chalcopyrite zinc tin diphosphide in I4̄2d, niobium replacing tin, 1 of 8 replaced by PBEsol+DMFT -> largest long-lived d-shell local moment in the paramagnetic state 0.890 μB, maximum instantaneous local moment of a d shell 1.819 μB
hexagonal NiCo in P6̄m2, (112̄0) surface, film 7.3 angstroms in thickness by MEAM (force field) -> specific surface energy 1.99 J/m^2
monoclinic ordered Ga₀.₂Al₀.₈P₀.₄Sb₀.₄As₀.₂ in C2 by r²SCAN -> mean atomic volume 24.3 Å³ per atom
monoclinic potassium neodymium double tungstate in C2/m, neutral vacancy on the tungsten sublattice (4-fold site), supercell of 24 atoms by HSE06 (remark: doubtful: the result may owe much to the strain of another method's geometry) -> computed largest Eg near the Fermi energy 3.230 eV, computed energy gap between occupied and unoccupied states 3.230 eV
trigonal TiNb₂Ba₃O₉ in P3̄m1, neutral vacancy on the niobium sublattice, supercell of 30 atoms by r²SCAN+rVV10 -> average DOS within approximately ±0.4 eV of the Fermi level 0.488 states/eV per atom
tetragonal RuMnBaP₂ in I4̄m2, (100) surface, film 5.8 angstroms in thickness by r²SCAN (remark: doubtful: it includes the strain energy of another functional's geometry) -> specific surface energy 1.34 J/m^2
cubic AlPt₂ in Fm3̄m by r²SCAN -> average DOS within approximately ±0.4 eV of the Fermi level 0.282 states/eV per atom
MnSnSe4 in C2/m by rVV10 -> lowest Γ-point phonon frequency excluding acoustic modes (imaginary reported as negative) 66.12 cm^-1
rhombohedral MoZrN₂ in R3̄ by OFR2 -> average DOS within approximately ±0.4 eV of the Fermi level 0.306 states/eV per atom
monoclinic LaNa₂SbS₄ in P2/m by PET-OMAD-S (machine-learned potential) -> G_VRH 19.49 GPa, E_Hill 47.86 GPa, highest Gamma-point phonon wavenumber of the calculated cell 241.3 cm^-1, Poisson's ratio (Hill) 0.228, longitudinal sound velocity vl (polycrystalline) 3.803 km/s, transverse wave speed cT in a polycrystalline solid 2.259 km/s
hexagonal ScYCS in P6₃mc, (112̄0) surface, film 5.3 angstroms in thickness by r²SCAN -> specific surface energy 1.74 J/m^2
Ti3IrCo2 in P-3m1, Ni substituting for Co (site 2 of 3), 1 in 12 by PBEsol -> average DOS within approximately ±0.4 eV of the Fermi level 0.979 states/eV per atom, DOS spin polarization near EF 11.61 %, net spin magnetic moment per cell 11.82 μB, largest atomic spin magnetic moment 1.141 μB
tetragonal Rb₃O₄F in I4/mmm, (100) surface, film 10.1 angstroms in thickness by HSE06 -> average DOS within approximately ±0.2 eV of the Fermi level 0.468 states/eV per atom
monoclinic MgK₂GeS₄ in C2, silicon replacing germanium, 1 of 4 replaced by PBEsol -> a-axis length 9.678 Å, b 8.312 Å, lattice constant c 7.005 Å, average nearest-neighbor distance at the 4-coordinate dopant site 2.142 Å, volume change per atom -0.599 %
cubic SnCu₆O₈ in Fm3̄m, neutral oxygen self-interstitial, relative to the pure elements, supercell of 30 atoms by LDA (remark: doubtful: it includes the strain energy of another functional's geometry) -> ΔEf 0.52 eV
tetragonal CuZr₈ in I4/mmm, (100) surface, film 4.7 angstroms in thickness by HSE06 -> average DOS within approximately ±0.2 eV of the Fermi level 1.040 states/eV per atom
monoclinic ordered ZrS₁.₅Se₀.₅ in C2/m by HSE06+D3 -> mean atomic volume 24.6 Å³ per atom
monoclinic ordered Sn₀.₅Ge₀.₅S₀.₅Se₁.₅ in Cm, ultrathin sheet, 1-layer-thick film by PET-MAD-S 1.6+D3(BJ) (machine-learned potential) -> ΔEf -0.25 eV per atom
orthorhombic Ni₃PtLa₄ in Pmm2 by LDA (VWN) -> average DOS within approximately ±0.4 eV of the Fermi level 0.829 states/eV per atom
monoclinic magnesium tungsten oxide in C2/c, ultrathin sheet, 1-layer-thick film by r²SCAN+D3(BJ) -> energy of cleavage 0.43 J/m^2
NbWTe4 in P-3m1, neutral Nb vacancy, 48-atom cell, from the pure elements by rev-vdW-DF2 (remark: doubtful: it includes the strain energy of another functional's geometry) -> ΔEf 2.18 eV
cubic Co₈N in Fm3̄m, (111) surface, film 8.2 angstroms in thickness by HISS (remark: doubtful: the run may have ended in a false, metastable or unconverged electronic or spin state) -> magnetic moment per atom 1.67 Bohr magnetons per atom
NbPd6Cu in P4/mmm, neutral Cu-on-Pd antisite (next to 4 Cu and 8 Pd), 32-atom cell, from the pure elements by r²SCAN+rVV10 -> ΔEf 0.05 eV
monoclinic GeSi₅ in P2₁/m, (010) surface, H-capped slab of thickness 5.8 Å by SevenNet-0 (machine-learned potential) -> E_surf with the bulk solid and H₂ molecules as reference states 0.028 J/m^2
orthorhombic Al₄RuNbTi₂ in Pmmm, neutral antisite titanium on the aluminum sublattice (next to 4 Al, 4 Nb and 4 Ti), relative to the pure elements, supercell of 32 atoms by HSE06 (remark: doubtful: it includes the strain energy of another functional's geometry) -> ΔEf 0.75 eV
monoclinic Cu₂MgSiSTe₃ in Cm, bismuth replacing tellurium (site 1 of 2), 1 of 12 replaced by r²SCAN -> energy of substitution 1.73 eV
hexagonal Zn₃Cu₂Au₃ in P6̄2m, (101̄0) surface, film 6.0 angstroms in thickness by r²SCAN -> avg. NN distance rNN 2.571 Å, film thickness (nucleus to nucleus) 4.182 Å, shortest interatomic distance d_min 2.487 Å
monoclinic SnPd₈Pt₂ in C2/m, (001) surface, film 17.8 angstroms in thickness by r²SCAN-L -> work function φ 4.84 eV
tetragonal CuAgSr in I4̄m2, palladium replacing copper, 1 of 10 replaced by r²SCAN -> energy of substitution -0.94 eV
USb in Fm-3m, (110) surface, 8.6 Å film by rMS-RPBEl (remark: doubtful: it includes the strain energy of another functional's geometry) -> specific surface energy 1.07 J/m^2
tetragonal RuWTaTi in P4mm by HSE06 -> average DOS within approximately ±0.4 eV of the Fermi level 0.446 states/eV per atom
orthorhombic CrCoAs₂ in Pmn2₁, (100) surface, film 3.5 angstroms in thickness by rMS-RPBEl -> average DOS within approximately ±0.4 eV of the Fermi level 0.583 states/eV per atom, DOS spin polarization near EF -16.76 %, largest atomic spin magnetic moment 2.919 μB